Computed values

A surface Hf atom (bonded to 5 O and N, and to O of the adsorbate; 1.2 Å below the adsorbate-free surface's top heavy atom) beside intact adsorbed EtOH on aminated m-HfO2(001) surface with bridging NH2 and bridging OH coverages of 3.8 and 3.8 nm⁻², respectively (at a coverage of 0.95/nm²) was studied in PBEsol ΔSCF on r2SCAN+rVV10 geometries (remark: its lab check passed, but had no case like this; the surface is metastable, as it has a lower form; its calibration, in a metal, may not carry over; less sure for a transition metal in a compound), where its core-level Hf 4f7/2 binding energy (from the vacuum level of the adsorbate-free surface, calibrated to one measured line) equals 20.27 eV.